DFT results

Task: estimate the DFT-PBE result for tetragonal LiNd2AgAs4 in P-4m2.
Answer: maximum local spin moment 2.907 Bohr magnetons

Task: estimate the DFT-PBE result for orthorhombic ordered K0.5Li0.5MnO2 in Pmm2.
Answer: maximum local spin moment 3.601 Bohr magnetons

Task: estimate the DFT (LDA) result for CaFeH3 in Pm-3m.
Answer: maximum local spin moment 0.886 Bohr magnetons

Q: What does PBE+U give for Mg2NiSi2O7 in P-421m?
A: The maximum local spin moment is 1.800 Bohr magnetons.

Q: What does RPBE give for monoclinic ordered Cd2MnSe1.5Te1.5 in Pm (-1.2% equibiaxial strain in (001))?
A: The maximum local spin moment is 4.229 Bohr magnetons.

Task: estimate the DFT-PBE result for PbFe2HfO6 in R3.
Answer: maximum local spin moment 3.752 Bohr magnetons

Q: What does DFT-PBE give for RuCoNi2Al5 in Pmm2 (at 8 GPa) (remark: doubtful)?
A: The maximum local spin moment is 1.090 Bohr magnetons.

Task: estimate the RPBE result for tetragonal manganese telluride in I-4m2 (at 3 GPa).
Answer: maximum local spin moment 3.894 Bohr magnetons
Experimentally, MnTe (NiAs type, P63/mmc) at ambient pressure has an ordered moment of 5 μB (for Mn).

Task: estimate the RPBE result for orthorhombic SrCaTiMnO6 in Pmmm (+1.5% equibiaxial strain in (001)).
Answer: maximum local spin moment 2.613 Bohr magnetons

Task: estimate the DFT-PBEsol result for rhodochrosite (manganese carbonate) (uniaxial ε_[11-20] = +1%, ε_⊥ = 0).
Answer: maximum local spin moment 4.131 Bohr magnetons, strain energy per atom 0.523 meV atom⁻¹ and uniaxial stress (tension positive) 1.990 GPa
When unstrained MnCO3 (calcite, R-3c) is measured, the ordered moment is 5 μB (for Mn).

Task: estimate the RPBE result for monoclinic Mn4ZnO8 in C2/m.
Answer: maximum local spin moment 3.801 Bohr magnetons

Q: What does DFT (r2SCAN) give for monoclinic K6TiCrO7 in Pc?
A: The maximum local spin moment is 1.820 Bohr magnetons.

Q: What does PBE+rVV10L give for TiIrBr6 in C2?
A: The maximum local spin moment is 0.830 Bohr magnetons.

Q: What does PBE+U give for monoclinic CdVGeO5 in C2/c?
A: The maximum local spin moment is 1.030 Bohr magnetons.

Q: What does DFT-PBEsol give for trigonal LaYV2O6 in P-3m1 (AFM stacking of FM (0001) layers)?
A: The maximum local spin moment is 1.272 Bohr magnetons and the energy relative to the ferromagnetically initialized configuration is -2.98 meV per V atom.

Task: estimate the DFT-PBE result for monoclinic iron(III) tantalate in P2_1/c (+2.4% strain applied along the [100] axis).
Answer: maximum local spin moment 3.840 Bohr magnetons, strain energy per atom 3.139 meV atom⁻¹ and uniaxial stress (tension positive) 3.924 GPa
In the lab, unstrained FeTaO4 (P42/mnm) shows an ordered moment of 2.96 μB (for Fe, 77 K).